DFT results

Crystal  Space group  Functional  Result
Ba4Ge5Si2  P2/m, no. 10  r²SCAN  5p orbital population per Ba atom (occupied states) 6.0; centroid of the occupied Ba 5p PDOS (EF = 0) -13.87 eV; 4s orbital population per Ge atom (occupied states) 1.6; centroid of the occupied Ge 4s PDOS (EF = 0) -8.20 eV; 4p orbital population per Ge atom (occupied states) 3.2; centroid of the occupied Ge 4p PDOS (EF = 0) -2.46 eV
Sr2CdIrO6  P21/c, no. 14  r²SCAN  Curie–Weiss θ -101 K
NiPt2Se4  Fd-3m, no. 227  r²SCAN  interband part of Im ε(ω) at a photon energy of 0.5 eV 7.1; interband part of Im ε(ω) at a photon energy of 0.75 eV 23; interband part of Im ε(ω) at a photon energy of 1 eV 37; interband part of Im ε(ω) at a photon energy of 1.25 eV 34; interband part of Im ε(ω) at a photon energy of 1.5 eV 36; interband part of Im ε(ω) at a photon energy of 2 eV 22
YCo6Sn6  P6/mmm  r²SCAN  D(EF) with spin-orbit interaction 0.61 per eV per atom
CuAuIn2Se4  I-42m, no. 121  r²SCAN+rVV10  D(EF) with spin-orbit interaction 0.00 per eV per atom
Cs5USe5  C2/m, no. 12  r²SCAN+rVV10  mean Bader basin volume V_Bader of Cs 38.4 Å3; mean Bader basin volume V_Bader of U 20.8 Å3; mean Bader basin volume V_Bader of Se 41.4 Å3
Cu3Mo2O8(OH)2  P21/c, no. 14  r²SCAN  electron density-of-states effective mass 4.3 m0; conduction-band effective DOS at 300 K 2.2e+20 cm^-3; energy separation to the next conduction band of the same spin 0.00 eV; energy distance to the bottom of the conduction band of opposite spin 0.23 eV; effective mass (holes) 8.3 m0; hole density-of-states effective mass 9.0 m0
TaPd5Al2  I4/mmm, no. 139  r²SCAN  average net Bader charge per Ta atom 1.54 e; average net Bader charge per Pd atom -1.02 e; average net Bader charge per Al atom 1.77 e
thortveitite-type Cd2As2O7  C2/m, no. 12  r²SCAN  average net Bader charge per Cd atom 1.44 e; average net Bader charge per As atom 2.88 e; average net Bader charge per O atom -1.24 e
Rh2Ti4S9  P-3c1  r²SCAN  average net Bader charge per Rh atom 0.57 e; average net Bader charge per Ti atom 1.75 e; average net Bader charge per S atom -0.90 e
La2Au2Ga  P4/mbm, no. 127  r²SCAN  C_abs/V of a small sphere in water (400–700 nm) 22 μm²/μm³; C_abs/V of a small sphere in water (700–1350 nm) 5.2 μm²/μm³
Ca4CdSe5  R-3m, no. 166  r²SCAN+rVV10 shifted to the HSE06 gap  n(0) 2.38; electronic contribution to the dielectric constant 5.66; refractive index at a wavelength of 589 nm 2.52; optical anisotropy Δn in the long-wavelength limit 0.011; birefringence (λ = 589 nm) 0.011; Abbe number (νd) 13
GdCu(SeO3)2Cl  P-1, no. 2  r²SCAN  energy above the convex hull 2 meV per atom; atomization energy per atom 4.40 eV/atom; crystallographic density Dx 5.01 g/cm³
Cs3ScNp2Te6  C2/m, no. 12  r²SCAN+rVV10  calculated band gap 0.67 eV
Sc2Ni2Al  Immm, no. 71  r²SCAN  C_abs/V of a small sphere in water (400–700 nm) 17 μm²/μm³; C_abs/V of a small sphere in water (700–1350 nm) 6.4 μm²/μm³
GaVSe3  Pnma, no. 62  r²SCAN  energy above the convex hull 18 meV per atom; atomization energy per atom 3.85 eV/atom; crystallographic density Dx 4.90 g/cm³